DFT results

Pd5YSe (P4/mmm), uniaxial strain ∥ [001]: -1.5%; PET-OMAD-S (machine-learned potential); energy relative to the unstrained cell 1.433 meV/atom; uniaxial stress, positive in tension -1.781 GPa
TiScSrBaO6 (F-43m); DFT-HSE06; density of states within about 0.2 eV of the Fermi level 0.451 states/eV per atom
cubic CaSiO3 perovskite, biaxially strained by -1.5% in the (001) plane; DFT-r2SCAN (remark: doubtful); hole mass (harmonic mean over directions) 0.893 m_e
AlCu4Lu5 (P4/mmm); DFT-HSE06; volume 20.4 Å³ per atom
V2CrSi6 (C222); DFT-PBEsol; volume 12.2 Å³ per atom
Ni7V (Fm-3m); MEAM (force field) (remark: without LO-TO splitting); highest zone-center phonon 406 cm⁻¹
ULi6O6 (R-3m), biaxially strained by +2% in the (0001) plane; DFT-r2SCAN; static dielectric constant 6.9
CoAg2Ru2 (R3m), spin spiral, turn angle 120°; WC; magnetic moment 0.00 μB per atom